We ran r2SCAN+rVV10 on CdInAsS in R3m, #160 and found that its shear modulus is 23 GPa and its elastic modulus is 61 GPa.